According to PET-OMat-S (machine-learned potential), tetragonal YAu2Ge2 (space group #139) (pressurized to 3 GPa) has a lowest optical phonon frequency at Γ (imaginary shown as negative) of 21.23 cm^-1.